Computed values

MnS<sub>2</sub> (Pnnm), +1.5% uniaxial strain along [100], other dimensions held by DFT-PBE → net magnetic moment 0.00 μB per atom
RuTi<sub>2</sub> (Fm-3m), on the lattice of CoTi2 by DFT-PBE → density of states within about 0.2 eV of the Fermi level 1.445 states/eV per atom